r²SCAN gives the (100) CsCNS surface (#62) (7.9 Å thick film) an electron affinity of 0.91 eV.
SevenNet-0+D3(BJ) (machine-learned potential) gives a neutral Oᵢ center in K₅RbS₆ (#38) (36-atom cell, chemical potentials of the pure elements) a formation energy of -1.52 eV.